orthorhombic Cl1 In1 Te1 [Pnnm, orthorhombic] by optB86b-vdW -> magnetization M 0.00 μB/atom
orthorhombic Sn1 Sr2 Te3 [Immm, orthorhombic] by r2SCAN -> magnetization M 0.00 μB/atom
monoclinic Cl12 I8 Sn3 [C2, monoclinic] by r2SCAN+rVV10 -> magnetization M 0.00 μB/atom
cubic Cu2 In1 [Fd-3m, cubic] by r2SCAN -> magnetization M 0.00 μB/atom
cubic As1 Pb1 [Fm-3m, cubic] by r2SCAN -> magnetization M 0.00 μB/atom
monoclinic Al1 Rb1 Se2 [C2/c, monoclinic] by r2SCAN+rVV10 -> magnetization M 0.00 μB/atom
La7Lu [Fm-3m] by r2SCAN+rVV10 -> magnetization M 0.00 μB/atom
hexagonal In5 La3 Rh1 [P-62m, hexagonal] by PBEsol -> magnetization M 0.00 μB/atom
Al4Sb2O9 [Pbam] by r2SCAN -> magnetization M 0.00 μB/atom
tetragonal K1 O3 Pa1 [P4/mbm, tetragonal] by r2SCAN -> magnetization M 0.00 μB/atom
tetragonal Bi1 Li1 Sb2 [P4/mmm, tetragonal] by r2SCAN+rVV10 -> magnetization M 0.00 μB/atom
monoclinic Cl2 Hf1 K4 Te3 [C2/m, monoclinic] by r2SCAN+rVV10 -> magnetization M 0.00 μB/atom
cubic O2 Pd1 [Pa-3, cubic] by r2SCAN -> magnetization M 0.00 μB/atom
rhombohedral Ba1 Br1 K1 Te1 [R3m, rhombohedral] by vdW-DF-cx -> magnetization M 0.00 μB/atom
NaZnN [P4/nmm] by r2SCAN -> magnetization M 0.00 μB/atom
orthorhombic H4 N1 O3 V1 [Pbcm, orthorhombic] by r2SCAN+rVV10 -> magnetization M 0.00 μB/atom